First-principles data

Within PBEsol against the same mixture, orthorhombic Sc2Ba2O5 in Ima2 (compare: mixture) is found to have a ΔE vs. competing-phase mixture (PBEsol) of 30 meV/atom.

Within PBEsol against the same mixture, Pt3P2 in Ibam (compare: mixture) is found to have a ΔE vs. competing-phase mixture (PBEsol) of 94 meV/atom.

cubic Al12W in Im-3 (compare: mixture) was studied in PBEsol against the same mixture, where its ΔE vs. competing-phase mixture (PBEsol) equals 3 meV/atom.

orthorhombic Re2LuBC in Cmcm (compare: mixture) was studied in PBEsol against the same mixture, where its ΔE vs. competing-phase mixture (PBEsol) equals 18 meV/atom.

Within PBEsol against the same mixture, monoclinic Ge2SiO6 in C2 (compare: mixture) is found to have a ΔE vs. competing-phase mixture (PBEsol) of 67 meV/atom.